Calculated properties

When the Cl–Si–Si–CH3 surface dimer under +1% strain is calculated with PBE, the steric and strain contribution to the energy is 0.07 eV per dimer and the E_ion is 4.77 eV.
When AlFO4Sr3 (I4/mcm, tetragonal) is calculated with r²SCAN+rVV10, the net magnetic moment μ is 0.0 μB/atom.